First-principles data

## CH3OH(ads) → CH3(ads) + OH(ads) on F-covered Mo(110), initial F coverage 7.1 atoms nm⁻², surface cell area 1.12 nm²
harmonic transition-state theory on r2SCAN+rVV10//rev-vdW-DF2 results
remark: the same calculation in rev-vdW-DF2 missed its lab check on clean surfaces' barriers; the layer rearranges into a higher form than its reference, and a lower one may exist; the barrier may be too high, as the path starts above the reactants' lowest state
log10 of the reverse rate constant in s⁻¹ at 300 °C, per site at unit coverages: -11.4

## HCl* dissociation into Cl* and H* on N-precovered, Si-terminated tetragonal MoSi2(112) (9.7 N/nm²), surface cell area 1.24 nm²
harmonic transition-state theory on rev-vdW-DF2 results
remark: this method missed its lab check on clean surfaces' barriers; the surface itself rearranges; the layer rearranges into a lower form than its reference; the layer has a lower arrangement that the search missed; the barrier may be too high, as the path starts above the reactants' lowest state; may include a further rebuilding of the surface
log10 of the reverse rate constant in s⁻¹ at 300 °C, per site at unit coverages: -8.9

## reaction Ru(C2H5)Cp(CO)2* → Ru(C2H4)Cp(CO)2* + H* on Ru(10-11)
harmonic transition-state theory on r2SCAN+rVV10//rev-vdW-DF2 results
remark: the same calculation in rev-vdW-DF2 missed its lab check on barriers; a ligand is bound by another atom than usual
log10 of the reverse rate constant in s⁻¹ at 300 °C, per site at unit coverages: -10.2